DFT results

When Sr₂Ir₄InSb₃ (space group P-4m2) is calculated with r²SCAN, the absorptive part of the interband relative permittivity at 3 eV is 8.1 and the absorptive part of the interband relative permittivity at 5 eV is 6.1. When hexagonal Laves phase PrOs₂ is calculated with r²SCAN, the absorptive part of the interband relative permittivity at 0.5 eV is 65, the absorptive part of the interband relative permittivity at 0.75 eV is 69, the absorptive part of the interband relative permittivity at 1 eV is 53, the absorptive part of the interband relative permittivity at 1.25 eV is 43, the absorptive part of the interband relative permittivity at 1.5 eV is 40 and the absorptive part of the interband relative permittivity at 2 eV is 34. We ran r²SCAN on CaRuIrC2 (space group I-4m2) and found that its absorptive part of the interband relative permittivity at 0.5 eV is 12, its absorptive part of the interband relative permittivity at 0.75 eV is 11, its absorptive part of the interband relative permittivity at 1 eV is 12, its absorptive part of the interband relative permittivity at 1.25 eV is 11, its absorptive part of the interband relative permittivity at 1.5 eV is 9.7 and its absorptive part of the interband relative permittivity at 2 eV is 13. We ran r²SCAN on Mg₅Ge₃ (space group I4/mcm) and found that its absorptive part of the interband relative permittivity at 3 eV is 24 and its absorptive part of the interband relative permittivity at 5 eV is 4.7. We ran r²SCAN on Sc2IrZn16 (space group R3m) and found that its absorptive part of the interband relative permittivity at 3 eV is 18 and its absorptive part of the interband relative permittivity at 5 eV is 7.6. We ran r²SCAN on Rh₈Ir (space group I4/mmm) and found that its absorptive part of the interband relative permittivity at 3 eV is 16 and its absorptive part of the interband relative permittivity at 5 eV is 4.0. When CuAgGa (space group C2/m) is calculated with r²SCAN, the absorptive part of the interband relative permittivity at 3 eV is 10 and the absorptive part of the interband relative permittivity at 5 eV is 5.1. When La2AlSn (space group Amm2) is calculated with r²SCAN, the absorptive part of the interband relative permittivity at 0.5 eV is 15, the absorptive part of the interband relative permittivity at 0.75 eV is 15, the absorptive part of the interband relative permittivity at 1 eV is 21, the absorptive part of the interband relative permittivity at 1.25 eV is 18, the absorptive part of the interband relative permittivity at 1.5 eV is 17 and the absorptive part of the interband relative permittivity at 2 eV is 17. We ran r²SCAN on Sc₃PtN (space group Pnma) and found that its absorptive part of the interband relative permittivity at 3 eV is 9.8 and its absorptive part of the interband relative permittivity at 5 eV is 8.5. We ran r²SCAN on TiNb2P (space group Cmcm) and found that its absorptive part of the interband relative permittivity at 0.5 eV is 41, its absorptive part of the interband relative permittivity at 0.75 eV is 44, its absorptive part of the interband relative permittivity at 1 eV is 37, its absorptive part of the interband relative permittivity at 1.25 eV is 34, its absorptive part of the interband relative permittivity at 1.5 eV is 32 and its absorptive part of the interband relative permittivity at 2 eV is 25. When TaNb₂Ge (space group I-4) is calculated with r²SCAN, the absorptive part of the interband relative permittivity at 3 eV is 18 and the absorptive part of the interband relative permittivity at 5 eV is 12. We ran r²SCAN on Pt3CuAu2 (space group P-3m1) and found that its absorptive part of the interband relative permittivity at 3 eV is 10 and its absorptive part of the interband relative permittivity at 5 eV is 5.2. When BaRh2Ge2 (space group Fddd) is calculated with r²SCAN, the absorptive part of the interband relative permittivity at 0.5 eV is 50, the absorptive part of the interband relative permittivity at 0.75 eV is 38, the absorptive part of the interband relative permittivity at 1 eV is 18, the absorptive part of the interband relative permittivity at 1.25 eV is 18, the absorptive part of the interband relative permittivity at 1.5 eV is 13 and the absorptive part of the interband relative permittivity at 2 eV is 12. We ran r²SCAN on La₃Cu₂Al₃ (space group Cmcm) and found that its absorptive part of the interband relative permittivity at 3 eV is 9.6 and its absorptive part of the interband relative permittivity at 5 eV is 7.1. We ran r²SCAN on Mg₄Pt₂Ga₃ (space group C2/m) and found that its absorptive part of the interband relative permittivity at 3 eV is 12 and its absorptive part of the interband relative permittivity at 5 eV is 6.0. We ran r²SCAN on Ti9ZnIn2 (space group P4/mmm) and found that its absorptive part of the interband relative permittivity at 0.5 eV is 30, its absorptive part of the interband relative permittivity at 0.75 eV is 31, its absorptive part of the interband relative permittivity at 1 eV is 30, its absorptive part of the interband relative permittivity at 1.25 eV is 30, its absorptive part of the interband relative permittivity at 1.5 eV is 33 and its absorptive part of the interband relative permittivity at 2 eV is 23. We ran r²SCAN on Zr5Ge3 (space group P63/mcm) and found that its absorptive part of the interband relative permittivity at 0.5 eV is 46, its absorptive part of the interband relative permittivity at 0.75 eV is 33, its absorptive part of the interband relative permittivity at 1 eV is 23, its absorptive part of the interband relative permittivity at 1.25 eV is 21, its absorptive part of the interband relative permittivity at 1.5 eV is 22 and its absorptive part of the interband relative permittivity at 2 eV is 21. When Tl₃Pb₂BiSe₆ (space group C2/m) is calculated with r2SCAN+rVV10, the absorptive part of the interband relative permittivity at 3 eV is 20 and the absorptive part of the interband relative permittivity at 5 eV is 5.3. We ran r²SCAN on HfZrZn₂Al (space group Amm2) and found that its absorptive part of the interband relative permittivity at 3 eV is 14 and its absorptive part of the interband relative permittivity at 5 eV is 11. We ran r²SCAN on Mg₄Au₃Bi (space group R-3m) and found that its absorptive part of the interband relative permittivity at 0.5 eV is 71, its absorptive part of the interband relative permittivity at 0.75 eV is 69, its absorptive part of the interband relative permittivity at 1 eV is 56, its absorptive part of the interband relative permittivity at 1.25 eV is 42, its absorptive part of the interband relative permittivity at 1.5 eV is 27 and its absorptive part of the interband relative permittivity at 2 eV is 16. When MgAgAu₄Zn₂ (space group R-3m) is calculated with r²SCAN, the absorptive part of the interband relative permittivity at 3 eV is 4.6 and the absorptive part of the interband relative permittivity at 5 eV is 4.3. We ran r²SCAN on SrMgGaAl2 (space group Imm2) and found that its absorptive part of the interband relative permittivity at 3 eV is 21 and its absorptive part of the interband relative permittivity at 5 eV is 4.2. When Sr₃Pd₄Zn₂ (space group C2/m) is calculated with r²SCAN, the absorptive part of the interband relative permittivity at 0.5 eV is 73, the absorptive part of the interband relative permittivity at 0.75 eV is 39, the absorptive part of the interband relative permittivity at 1 eV is 22, the absorptive part of the interband relative permittivity at 1.25 eV is 15, the absorptive part of the interband relative permittivity at 1.5 eV is 11 and the absorptive part of the interband relative permittivity at 2 eV is 8.6. When SrRh₂Si₂ (space group I4/mmm) is calculated with r²SCAN, the absorptive part of the interband relative permittivity at 0.5 eV is 20, the absorptive part of the interband relative permittivity at 0.75 eV is 24, the absorptive part of the interband relative permittivity at 1 eV is 21, the absorptive part of the interband relative permittivity at 1.25 eV is 19, the absorptive part of the interband relative permittivity at 1.5 eV is 19 and the absorptive part of the interband relative permittivity at 2 eV is 13.